Relaxed structures from a DFT study of Ca at the Σ9 (114)[1-10] symmetric tilt grain boundary in bcc Mo

They can include metastable forms and reference structures, such as a clean host or a free molecule. Learned potentials proposed many of the starting structures, and made any amorphous part.

A slab (1 Ca and 144 Mo atoms), relaxed in r2SCAN with the first 20 atoms held:
145
Lattice="8.9117 0 0 0 9.4523 0 0 0 38.85" pbc="T T F"
Mo 3.34 0.533 18.124
Mo 7.796 0.533 18.124
Mo 1.112 5.259 18.124
Mo 5.568 5.259 18.124
Mo 3.34 3.082 18.81
Mo 7.796 3.082 18.81
Mo 1.112 7.808 18.81
Mo 5.568 7.808 18.81
Mo 1.112 3.729 20.151
Mo 5.568 3.729 20.151
Mo 3.34 8.455 20.151
Mo 7.796 8.455 20.151
Mo 1.112 1.107 20.379
Mo 5.568 1.107 20.379
Mo 3.34 5.833 20.379
Mo 7.796 5.833 20.379
Mo 3.34 3.213 21.536
Mo 7.796 3.213 21.536
Mo 1.112 7.939 21.536
Mo 5.568 7.939 21.536
Mo 1.111 1.049 6.497
Mo 5.567 1.049 6.497
Mo 3.34 5.775 6.497
Mo 7.796 5.775 6.497
Mo 1.11 3.508 7.136
Mo 5.566 3.508 7.136
Mo 3.338 8.234 7.136
Mo 7.794 8.234 7.136
Mo 3.338 1.495 7.759
Mo 7.794 1.495 7.759
Mo 1.11 6.221 7.759
Mo 5.566 6.221 7.759
Mo 3.339 4.136 8.454
Mo 7.795 4.136 8.454
Mo 1.111 8.862 8.454
Mo 5.567 8.862 8.454
Mo 1.111 2.075 9.287
Mo 5.567 2.075 9.287
Mo 3.339 6.801 9.287
Mo 7.795 6.801 9.287
Mo 1.11 4.682 10.005
Mo 5.566 4.682 10.005
Mo 3.338 9.408 10.005
Mo 7.794 9.408 10.005
Mo 3.339 2.569 10.749
Mo 7.795 2.569 10.749
Mo 1.111 7.295 10.75
Mo 5.567 7.295 10.75
Mo 1.111 0.455 11.473
Mo 5.567 0.455 11.473
Mo 3.339 5.181 11.473
Mo 7.795 5.181 11.473
Mo 1.111 3.088 12.248
Mo 5.567 3.088 12.248
Mo 3.339 7.814 12.248
Mo 7.795 7.814 12.248
Mo 3.339 0.99 12.961
Mo 7.795 0.99 12.961
Mo 1.111 5.716 12.961
Mo 5.567 5.716 12.961
Mo 3.339 3.628 13.724
Mo 7.795 3.627 13.724
Mo 1.111 8.354 13.724
Mo 5.567 8.354 13.724
Mo 1.112 1.516 14.447
Mo 5.567 1.516 14.447
Mo 3.34 6.242 14.447
Mo 7.795 6.242 14.448
Mo 1.112 4.14 15.204
Mo 5.568 4.14 15.204
Mo 3.34 8.866 15.204
Mo 7.796 8.866 15.204
Mo 3.341 2.019 15.926
Mo 7.797 2.019 15.926
Mo 1.113 6.745 15.926
Mo 5.569 6.745 15.926
Mo 3.341 4.676 16.703
Mo 7.797 4.676 16.703
Mo 1.113 9.402 16.703
Mo 5.569 9.402 16.703
Mo 1.113 2.556 17.424
Mo 5.569 2.556 17.424
Mo 3.341 7.282 17.424
Mo 7.797 7.282 17.424
Mo 3.34 0.649 22.166
Mo 7.796 0.649 22.166
Mo 1.112 5.374 22.169
Mo 5.568 5.375 22.167
Mo 1.113 2.685 22.933
Mo 5.569 2.685 22.932
Mo 3.341 7.411 22.932
Mo 7.797 7.411 22.932
Mo 1.113 0.083 23.629
Mo 5.569 0.084 23.629
Mo 3.341 4.811 23.631
Mo 7.796 4.811 23.631
Mo 3.339 2.155 24.425
Mo 7.796 2.155 24.425
Mo 1.111 6.88 24.424
Mo 5.567 6.881 24.422
Mo 1.111 4.277 25.134
Mo 5.567 4.277 25.132
Mo 3.339 9.004 25.133
Mo 7.796 9.004 25.134
Mo 1.111 1.649 25.886
Mo 5.566 1.647 25.884
Mo 3.338 6.371 25.884
Mo 7.795 6.371 25.884
Mo 3.337 3.757 26.595
Mo 7.796 3.757 26.595
Mo 1.111 8.485 26.598
Mo 5.567 8.485 26.598
Mo 3.336 1.118 27.391
Mo 7.797 1.118 27.392
Mo 1.111 5.84 27.396
Mo 5.566 5.841 27.383
Mo 1.11 3.236 28.113
Mo 5.566 3.229 28.102
Mo 3.337 7.96 28.11
Mo 7.795 7.96 28.11
Mo 1.109 0.62 28.845
Mo 5.565 0.61 28.841
Mo 3.336 5.341 28.852
Mo 7.795 5.341 28.852
Mo 3.336 2.735 29.555
Mo 7.797 2.735 29.555
Mo 1.11 7.465 29.567
Mo 5.566 7.45 29.565
Mo 3.348 0.049 30.384
Mo 7.784 0.05 30.385
Mo 1.11 4.798 30.437
Mo 5.566 4.802 30.38
Mo 1.111 2.149 31.102
Mo 5.566 2.161 31.077
Mo 3.341 6.879 31.091
Mo 7.791 6.879 31.091
Mo 1.109 8.934 31.701
Mo 5.565 8.893 31.701
Mo 3.361 4.198 31.759
Mo 7.77 4.199 31.759
Mo 3.373 1.75 32.349
Mo 7.758 1.751 32.349
Mo 5.564 6.391 32.36
Mo 1.108 6.466 32.353
Ca 1.111 3.619 33.92

A slab (1 Ca and 143 Mo atoms), relaxed in r2SCAN with the first 20 atoms held:
144
Lattice="8.9117 0 0 0 9.4523 0 0 0 38.85" pbc="T T F"
Mo 3.34 0.533 18.124
Mo 7.796 0.533 18.124
Mo 1.112 5.259 18.124
Mo 5.568 5.259 18.124
Mo 3.34 3.082 18.81
Mo 7.796 3.082 18.81
Mo 1.112 7.808 18.81
Mo 5.568 7.808 18.81
Mo 1.112 3.729 20.151
Mo 5.568 3.729 20.151
Mo 3.34 8.455 20.151
Mo 7.796 8.455 20.151
Mo 1.112 1.107 20.379
Mo 5.568 1.107 20.379
Mo 3.34 5.833 20.379
Mo 7.796 5.833 20.379
Mo 3.34 3.213 21.536
Mo 7.796 3.213 21.536
Mo 1.112 7.939 21.536
Mo 5.568 7.939 21.536
Mo 1.113 1.046 6.497
Mo 5.569 1.046 6.497
Mo 3.341 5.772 6.497
Mo 7.797 5.772 6.497
Mo 1.111 3.504 7.136
Mo 5.567 3.504 7.136
Mo 3.339 8.23 7.136
Mo 7.795 8.23 7.136
Mo 3.339 1.492 7.759
Mo 7.795 1.492 7.759
Mo 1.111 6.218 7.759
Mo 5.567 6.218 7.759
Mo 3.34 4.132 8.454
Mo 7.796 4.132 8.454
Mo 1.113 8.858 8.454
Mo 5.568 8.858 8.454
Mo 1.112 2.071 9.287
Mo 5.568 2.071 9.287
Mo 3.34 6.798 9.287
Mo 7.796 6.798 9.287
Mo 1.111 4.679 10.006
Mo 5.567 4.679 10.006
Mo 3.339 9.405 10.006
Mo 7.795 9.405 10.005
Mo 3.34 2.566 10.75
Mo 7.796 2.566 10.75
Mo 1.112 7.292 10.75
Mo 5.568 7.292 10.75
Mo 1.112 0.452 11.474
Mo 5.568 0.452 11.474
Mo 3.34 5.178 11.474
Mo 7.796 5.178 11.474
Mo 1.112 3.086 12.248
Mo 5.568 3.086 12.248
Mo 3.34 7.812 12.248
Mo 7.796 7.812 12.248
Mo 3.34 0.988 12.961
Mo 7.796 0.987 12.961
Mo 1.112 5.714 12.961
Mo 5.568 5.713 12.961
Mo 3.34 3.626 13.724
Mo 7.796 3.626 13.724
Mo 1.112 8.352 13.724
Mo 5.568 8.352 13.724
Mo 1.112 1.514 14.448
Mo 5.568 1.514 14.448
Mo 3.34 6.24 14.448
Mo 7.796 6.241 14.448
Mo 1.113 4.139 15.204
Mo 5.569 4.139 15.204
Mo 3.341 8.865 15.204
Mo 7.797 8.865 15.204
Mo 3.341 2.018 15.926
Mo 7.797 2.018 15.926
Mo 1.113 6.744 15.926
Mo 5.569 6.744 15.926
Mo 3.341 4.675 16.703
Mo 7.797 4.675 16.703
Mo 1.113 9.401 16.703
Mo 5.569 9.401 16.703
Mo 1.113 2.555 17.424
Mo 5.569 2.555 17.424
Mo 3.341 7.281 17.425
Mo 7.797 7.282 17.426
Mo 3.34 0.648 22.166
Mo 7.796 0.651 22.16
Mo 1.114 5.374 22.166
Mo 5.567 5.374 22.167
Mo 1.113 2.686 22.932
Mo 5.57 2.686 22.932
Mo 3.341 7.408 22.937
Mo 7.797 7.409 22.941
Mo 1.113 0.09 23.624
Mo 5.568 0.089 23.625
Mo 3.341 4.807 23.635
Mo 7.797 4.808 23.634
Mo 3.34 2.159 24.421
Mo 7.796 2.158 24.431
Mo 1.114 6.881 24.419
Mo 5.566 6.881 24.419
Mo 1.11 4.281 25.137
Mo 5.57 4.281 25.137
Mo 3.34 9.009 25.129
Mo 7.796 9.007 25.12
Mo 1.112 1.657 25.887
Mo 5.568 1.657 25.887
Mo 3.339 6.372 25.9
Mo 7.796 6.369 25.905
Mo 3.34 3.76 26.618
Mo 7.795 3.76 26.614
Mo 1.109 8.492 26.58
Mo 5.57 8.492 26.581
Mo 3.339 1.126 27.37
Mo 7.795 1.133 27.391
Mo 1.104 5.838 27.385
Mo 5.576 5.839 27.386
Mo 1.105 3.244 28.12
Mo 5.574 3.245 28.119
Mo 7.796 7.939 28.065
Mo 3.339 7.953 28.093
Mo 1.124 0.626 28.836
Mo 5.554 0.626 28.836
Mo 3.339 5.335 28.877
Mo 7.794 5.318 28.924
Mo 1.109 7.447 29.527
Mo 5.569 7.448 29.527
Mo 3.34 2.733 29.593
Mo 7.795 2.753 29.651
Mo 7.796 0.016 30.268
Mo 3.339 0.089 30.361
Mo 1.138 4.833 30.395
Mo 5.54 4.832 30.397
Mo 1.058 2.122 31.094
Mo 5.62 2.12 31.093
Mo 3.339 6.91 31.079
Mo 7.796 6.94 31.096
Mo 3.34 4.128 31.714
Mo 1.13 8.972 31.717
Mo 5.548 8.972 31.716
Mo 7.797 1.119 32.339
Mo 3.34 1.645 32.342
Mo 1.174 6.538 32.34
Mo 5.506 6.538 32.339
Ca 7.795 4.183 32.673

A slab (1 Ca and 143 Mo atoms), relaxed in r2SCAN with the first 20 atoms held:
144
Lattice="8.9117 0 0 0 9.4523 0 0 0 38.85" pbc="T T F"
Mo 3.34 0.533 18.124
Mo 7.796 0.533 18.124
Mo 1.112 5.259 18.124
Mo 5.568 5.259 18.124
Mo 3.34 3.082 18.81
Mo 7.796 3.082 18.81
Mo 1.112 7.808 18.81
Mo 5.568 7.808 18.81
Mo 1.112 3.729 20.151
Mo 5.568 3.729 20.151
Mo 3.34 8.455 20.151
Mo 7.796 8.455 20.151
Mo 1.112 1.107 20.379
Mo 5.568 1.107 20.379
Mo 3.34 5.833 20.379
Mo 7.796 5.833 20.379
Mo 3.34 3.213 21.536
Mo 7.796 3.213 21.536
Mo 1.112 7.939 21.536
Mo 5.568 7.939 21.536
Ca 1.112 3.513 6.184
Mo 1.115 0.442 6.517
Mo 5.568 0.97 6.512
Mo 3.404 5.867 6.513
Mo 7.734 5.869 6.514
Mo 5.569 3.455 7.135
Mo 3.359 8.302 7.132
Mo 7.776 8.303 7.133
Mo 3.285 1.454 7.762
Mo 7.85 1.453 7.763
Mo 5.567 6.245 7.775
Mo 1.112 6.275 7.758
Mo 3.368 4.168 8.463
Mo 7.768 4.168 8.462
Mo 5.567 8.875 8.497
Mo 1.112 8.803 8.593
Mo 1.112 2.086 9.2
Mo 5.568 2.067 9.255
Mo 3.337 6.78 9.323
Mo 7.798 6.781 9.323
Mo 1.111 4.65 9.931
Mo 5.567 4.668 9.976
Mo 3.353 9.412 10.018
Mo 7.781 9.412 10.019
Mo 3.334 2.578 10.738
Mo 7.801 2.579 10.738
Mo 1.113 7.273 10.791
Mo 5.567 7.288 10.764
Mo 1.112 0.47 11.473
Mo 5.568 0.462 11.492
Mo 3.333 5.174 11.478
Mo 7.804 5.176 11.477
Mo 1.112 3.088 12.231
Mo 5.568 3.087 12.228
Mo 3.337 7.818 12.266
Mo 7.799 7.818 12.265
Mo 1.112 5.707 12.942
Mo 5.567 5.71 12.948
Mo 3.34 0.996 12.96
Mo 7.795 0.995 12.961
Mo 3.338 3.627 13.724
Mo 7.798 3.627 13.724
Mo 1.112 8.351 13.739
Mo 5.568 8.356 13.73
Mo 1.112 1.516 14.441
Mo 5.568 1.517 14.453
Mo 3.343 6.24 14.453
Mo 7.794 6.24 14.453
Mo 1.113 4.138 15.202
Mo 5.569 4.133 15.201
Mo 3.341 8.868 15.211
Mo 7.796 8.868 15.21
Mo 3.339 2.017 15.926
Mo 7.798 2.017 15.927
Mo 1.113 6.742 15.919
Mo 5.569 6.742 15.922
Mo 3.341 4.676 16.705
Mo 7.797 4.676 16.704
Mo 1.113 9.402 16.708
Mo 5.569 9.401 16.703
Mo 1.113 2.557 17.42
Mo 5.569 2.557 17.426
Mo 3.341 7.281 17.427
Mo 7.798 7.281 17.427
Mo 3.34 0.647 22.167
Mo 7.796 0.647 22.167
Mo 1.112 5.373 22.167
Mo 5.568 5.373 22.167
Mo 1.113 2.684 22.931
Mo 5.569 2.684 22.931
Mo 3.341 7.41 22.932
Mo 7.797 7.41 22.932
Mo 1.113 0.084 23.63
Mo 5.569 0.084 23.63
Mo 3.341 4.81 23.63
Mo 7.797 4.81 23.63
Mo 3.34 2.155 24.423
Mo 7.796 2.155 24.423
Mo 1.112 6.881 24.423
Mo 5.568 6.881 24.423
Mo 1.112 4.278 25.135
Mo 5.568 4.278 25.135
Mo 3.34 9.005 25.135
Mo 7.796 9.005 25.135
Mo 1.112 1.647 25.885
Mo 5.568 1.647 25.885
Mo 3.34 6.373 25.885
Mo 7.796 6.373 25.885
Mo 3.34 3.756 26.596
Mo 7.796 3.756 26.596
Mo 1.112 8.483 26.596
Mo 5.568 8.483 26.596
Mo 3.34 1.114 27.388
Mo 7.796 1.114 27.388
Mo 1.112 5.84 27.388
Mo 5.568 5.84 27.388
Mo 1.112 3.23 28.105
Mo 5.568 3.23 28.105
Mo 3.34 7.956 28.105
Mo 7.796 7.956 28.105
Mo 1.111 0.617 28.847
Mo 5.567 0.617 28.847
Mo 3.339 5.343 28.847
Mo 7.795 5.343 28.847
Mo 3.34 2.736 29.561
Mo 7.796 2.736 29.561
Mo 1.112 7.462 29.561
Mo 5.568 7.462 29.561
Mo 3.34 0.07 30.401
Mo 7.796 0.07 30.401
Mo 1.112 4.796 30.401
Mo 5.568 4.796 30.401
Mo 1.112 2.155 31.093
Mo 5.568 2.155 31.093
Mo 3.34 6.881 31.093
Mo 7.796 6.881 31.093
Mo 3.339 4.173 31.713
Mo 7.795 4.173 31.713
Mo 1.111 8.899 31.713
Mo 5.567 8.899 31.712
Mo 3.34 1.714 32.356
Mo 7.796 1.714 32.356
Mo 1.112 6.44 32.356
Mo 5.568 6.44 32.356
